Simulation summary

| crystal | space group | system | theory | computed maximum bandgap in the neighbourhood of the Fermi energy [eV] | computed HOMO-LUMO gap [eV] |
|---|---|---|---|---|---|
| thenardite (disodium sulfate) | Fddd | Cd at the Na position (Cd$_{Na}$), substituted fraction x = 1/8 | r2SCAN | 3.054 | 0.495 |